Computed values

Q: What does HSEsol give for Pd₃AsSe (#12)?
A: The N(E) within ~0.2 eV of EF is 0.444 states/eV per atom.

Task: estimate the MACE-MPA-0+D3(BJ) (machine-learned potential) result for a substitutional Ru impurity at the Fe site in Zr₂FePtSb₂ (#122) (substitution level 1/4).
Answer: substitutional energy -0.51 eV

Q: What does r²SCAN+rVV10 give for a substitutional Sn impurity at the Ta site in trirutile NiTa₂O₆ (substitution level 1/8)?
A: The substitutional energy is 5.91 eV.

Task: estimate the vdW-DF2 result for a substitutional Se impurity at the Te site (site 3 of 4) in CdHg₅S₂Te₄ (#156) (substitution level 1/12).
Answer: substitutional energy -0.21 eV